Computed values

Calculations on intermetallic Co$_{5}$Pt$_{2}$ (space group C2/m) with DFT-HSE06 yield an average DOS within approximately ±0.2 eV of the Fermi level of 0.299 states/eV per atom, a spin polarization near the Fermi level of -32.26 % and a maximum atom-resolved spin moment of 2.253 μB.
With DFT-HSE06, we obtain for the (010) surface of Sc$_{2}$GaAlN$_{4}$ (scandium gallium aluminum nitride) (space group C2/m) (thickness t = 4.6 Å) a surface energy per unit area of 2.85 J/m2.
Calculations on SnZrCl6 (space group R-3) with DFT-r2SCAN yield a cell parameter a of 6.542 Å and a unit cell dimension c of 18.16 Å.
With BLYP, we obtain for Cr replacing Mn (CrMn) in intermetallic Mn$_{2}$Al$_{5}$ (space group R-3m) (1 of 8 replaced) an average DOS within approximately ±0.4 eV of the Fermi level of 0.508 states/eV per atom.
Calculations on intermetallic Nb$_{2}$CoRh (space group C2/m) with DFT-r2SCAN yield an average DOS within approximately ±0.4 eV of the Fermi level of 0.975 states/eV per atom.
With DFT-r2SCAN, we obtain for SiGe$_{4}$C$_{3}$ (space group I-42m) a crystallographic density D$_{x}$ of 5.229 g/cc, an average nearest-neighbor distance of 2.051 Å, a cell parameter a of 4.842 Å, a unit cell dimension c of 9.609 Å, a mean bond length at the Si site for 3-fold coordination of 2.279 Å and a mean bond length at the Ge site for 3-fold coordination of 2.036 Å.
With MS2, we obtain for ZrVO$_{4}$F (space group C2/m) (remark: doubtful: it includes the strain energy of another functional's geometry) a formation energy per atom of -2.95 eV/atom.
Calculations on AuAgIn (space group P4/nmm) with MACE-MPA-0 (machine-learned potential) (remark: without LO-TO splitting) yield a highest phonon wavenumber at q = 0 (without LO–TO splitting) of 129 1/cm.
Calculations on Sr$_{6}$Au$_{9}$Ag$_{3}$Al$_{11}$Cd (space group P2) with r2SCAN+SOC yield an average DOS within approximately ±0.4 eV of the Fermi level of 0.449 states/eV per atom.
Calculations on BaMgCdPAs (space group Cmc2$_{1}$) with DFT-PBEsol yield a hole effective mass (harmonic mean over directions) of 0.245 m_e, a Voigt–Reuss–Hill shear modulus of 27.14 GPa, a Hill Young's modulus E$_{H}$ of 69.55 GPa, a Γ-point frequency of the computational cell's topmost phonon branch of 272.7 1/cm, a Poisson's ratio (Voigt–Reuss–Hill average) of 0.281 and a longitudinal wave velocity of the polycrystalline aggregate of 4.163 km/s.
Calculations on the (001) surface of NpN (neptunium nitride) (space group Fm-3m) (thickness t = 4.8 Å) with HISS (remark: doubtful: the cells may be in different spin or electronic states, so their differences needn't come from the stated change) yield a maximum atom-resolved spin moment of 3.100 μB.
With MACE-MPA-0 (machine-learned potential), we obtain for CsMnBiCl6 (space group P312) a Voigt–Reuss–Hill shear modulus of 4.03 GPa, a Hill Young's modulus E$_{H}$ of 10.72 GPa, a C11 of 24.19 GPa, a C12 of 12.80 GPa, a C13 of 6.53 GPa and a C33 of 9.55 GPa.